r2SCAN molecular dynamics gives the recoil ejection of HfS4 from the surface of reconstructed clean monoclinic HfO₂(001) after replacing O with S at a density of 8.5 per nm² (outward-normal kick to the whole HfS₄ group incl. shared ligands, 2 Hf-O and 7 S-Hf bonds to the surface, Hf 1.38 Å below the highest atom, 1.06 nm² cell, 0 K, one trajectory, 17.59 eV recoil, departing fragment = kicked atoms plus ligands that stayed on them, minus any that broke away) a drag-back force on the escaping fragment at 16.07 fs of 9.27 eV/Å, a drag-back force on the escaping fragment at 35.16 fs of 8.92 eV/Å, a drag-back force on the escaping fragment at 57.25 fs of 6.66 eV/Å, a drag-back force on the escaping fragment at 86.79 fs of 0.67 eV/Å, a drag-back force on the escaping fragment at 119.79 fs of 4.81 eV/Å and a drag-back force on the escaping fragment at 140.79 fs of 3.92 eV/Å.
r2SCAN molecular dynamics predicts that the recoil ejection of Br from the surface of aluminum (111) (clean starting surface, added bromine coverage 4.8 nm⁻²) (kick along the outward normal to the Br atom, which has 1 Br-Al bond to the surface and is outermost, 0.83 nm² cell at 0 K, one trajectory after a recoil of 3.912 eV, the departing fragment being the kicked atoms with any ligands that hung on them, less any that have broken away) has a drag-back force on the escaping fragment at 16.99 fs of 1.12 eV/Å, a drag-back force on the escaping fragment at 36.05 fs of 1.65 eV/Å, a drag-back force on the escaping fragment at 57.65 fs of 1.69 eV/Å, a drag-back force on the escaping fragment at 81.03 fs of 0.60 eV/Å, a drag-back force on the escaping fragment at 108.3 fs of 0.85 eV/Å and a drag-back force on the escaping fragment at 143.36 fs of 1.15 eV/Å.
r2SCAN molecular dynamics predicts that the recoil ejection of Si from the surface of Cl-modified Si(100) (10.2 Cl atoms/nm² added to the clean p(2×2) buckled-dimer surface) (kick along the outward normal to the Si atom and not to its ligands, which has 1 Si-Si and 3 Si-Cl bonds to the surface or its ligands and lies 1.03 Å below the highest atom, 1.18 nm² cell at 0 K, one trajectory after a recoil of 4.316 eV, the departing fragment being the kicked atoms with any ligands that hung on them, less any that have broken away) has a drag-back force on the escaping fragment at 50.89 fs of -0.17 eV/Å.